{"formula": "LaAg2Sn2", "sg": "I4/mmm", "xc": "PBEsol", "formation energy [eV/atom]": -0.48}
{"formula": "Si3GeC4", "sg": "Cm", "case": "Cm-type order, 42% pairs of dissimilar atoms", "xc": "LDA", "remark": "doubtful: it includes the strain energy of another functional's geometry", "formation energy [eV/atom]": -0.08}
{"formula": "SrLiAs", "sg": "P63/mmc", "xc": "LDA", "remark": "doubtful: it includes the strain energy of another functional's geometry", "formation energy [eV/atom]": -1.07}
{"formula": "TaCo", "sg": "Pnma", "xc": "r2SCAN+rVV10", "formation energy [eV/atom]": -0.14}